First-principles data

Crystal, Space group, Method, Result
cubic Al12TaMg16, No. 217, r2SCAN, mean Bader basin volume (Mg) 7.9 Å³; mean Bader basin volume (Ta) 24.9 Å³; mean Bader basin volume (Al) 33.7 Å³
orthorhombic GeV4Se8, No. 44, r2SCAN, mean Bader basin volume (Ge) 17.8 Å³; mean Bader basin volume (V) 10.6 Å³; mean Bader basin volume (Se) 27.6 Å³
monoclinic Ga4Cu2La3, No. 12, r2SCAN, mean Bader basin volume (La) 23.6 Å³; mean Bader basin volume (Cu) 19.2 Å³; mean Bader basin volume (Ga) 23.7 Å³
orthorhombic GaCo6B2, No. 71, r2SCAN, mean Bader basin volume (Co) 10.3 Å³; mean Bader basin volume (Ga) 10.5 Å³; mean Bader basin volume (B) 7.2 Å³